First-principles data

## OH-terminated α-cristobalite SiO₂(101) with 4.9 single Si-OH groups per nm², gain peak (mostly the antisymmetric N-C stretch of CH3 bonded to N; the higher in wavenumber of 2 such) in the infrared difference spectrum (after less before, reacting groups only, field normal to the surface, 20 cm-1 line width) of the step Hf-O-H* + SiH(NMe2)3 → Hf-O-SiH(NMe2)2* + HNMe2 (earlier: HfCl4 binds at O-H and loses Cl as HCl, then H2O replaces the grafted group's Cl with OH, releasing HCl (three times)), 1.6 nm² cell
r2SCAN+rVV10 results
remark: such values missed their lab check in r2SCAN+rVV10; the product may have lower forms
wave number (harmonic): 1204 cm-1